DFT results

AuZn [P213], (001) surface, 10.0 Å film by LDA (remark: doubtful: it includes the strain energy of another functional's geometry) => surface energy 1.11 J/m2
ZrPd4Al3 [R-3m, no. 166], (10-10) face, film thickness 6.3 Å by rev-vdW-DF2 (remark: doubtful: it includes the strain energy of another functional's geometry) => surface energy 1.75 J/m2
RaCa2As2 [P-3m1, no. 164], (11-20) face, film thickness 9.7 Å by PBEsol => surface energy 0.69 J/m2
InAl3As3Sb [R3m], (11-20) surface, 10.4 Å film by r2SCAN => surface energy 0.64 J/m2
Cd4S3Te [R3m], (11-20) surface, 10.6 Å film by Stillinger-Weber (force field) => surface energy 0.75 J/m2
La2FeCoCGe2 [Cm, no. 8], (010) face, film thickness 10.1 Å by LDA (remark: doubtful: it includes the strain energy of another functional's geometry) => surface energy 1.87 J/m2
Ca3Mg4 [I4/mmm], (101) surface, 7.4 Å film by PBEsol => surface energy 0.73 J/m2
Ti2NAs [R3m, no. 160], (11-20) face, film thickness 6.3 Å by r2SCAN+D3(BJ) => surface energy 2.30 J/m2
Au5Cu4Ga2 [C2/m, no. 12], (100) face, film thickness 4.3 Å by HSE06 (remark: doubtful: it includes the strain energy of another functional's geometry) => surface energy 1.14 J/m2
TiCoGe [P6_3mc, no. 186], (10-10) face, film thickness 13.7 Å by LDA (remark: doubtful: it includes the strain energy of another functional's geometry) => surface energy 2.84 J/m2
RbCaCl3 [P4/mbm, no. 127], (100) face, film thickness 11.1 Å by HSE12 (remark: doubtful: it includes the strain energy of another functional's geometry) => surface energy 0.25 J/m2
BiGaSe3 [P2_1/m, no. 11], (110) face, film thickness 13.9 Å by r2SCAN => surface energy 0.22 J/m2
RbNiInCl6 [P312, no. 149], (11-20) face, film thickness 12.7 Å by HSE06 => surface energy 0.17 J/m2
Mn2HfWO8 [Cmmm, no. 65], (010) face, film thickness 7.0 Å by r2SCAN (remark: not the ground state) => surface energy 0.30 J/m2
MgSc2Ir [Fm-3m, no. 225], (110) face, film thickness 7.0 Å by BLYP (remark: doubtful: it includes the strain energy of another functional's geometry) => surface energy 0.90 J/m2
YScSe2 [R3m, no. 160], (11-20) face, film thickness 7.6 Å by BEEF-vdW (remark: doubtful: it includes the strain energy of another functional's geometry) => surface energy 0.94 J/m2
IrCo7Ni2 [C2/m, no. 12], (100) face, film thickness 12.5 Å by HSE06 (remark: doubtful: it includes the strain energy of another functional's geometry) => surface energy 2.12 J/m2
Sc2Pd4ZnIn [R-3m, no. 166], (10-10) face, film thickness 6.5 Å by HSE06 (remark: doubtful: it includes the strain energy of another functional's geometry) => surface energy 1.43 J/m2
YTlGeBr6 [P312], (11-20) surface, 7.2 Å film by mBEEF (remark: doubtful: it includes the strain energy of another functional's geometry) => surface energy 0.14 J/m2
Ta3Pt4 [I4/mmm], (110) surface, 7.1 Å film by r2SCAN => surface energy 2.00 J/m2
Nb2C [P-3m1], (11-20) surface, 6.2 Å film by r2SCAN => surface energy 3.24 J/m2
Au2AgZn [R-3m, no. 166], (11-20) face, film thickness 8.6 Å by PBEsol => surface energy 1.12 J/m2
Cd2HgTe3 [Pmn2_1, no. 31], (100) face, film thickness 9.2 Å by SevenNet-l3i5 (machine-learned potential) => surface energy 0.14 J/m2
VCr2Mn [I4/mmm, no. 139], (100) face, film thickness 10.0 Å by HSE06 (remark: doubtful: it includes the strain energy of another functional's geometry) => surface energy 3.73 J/m2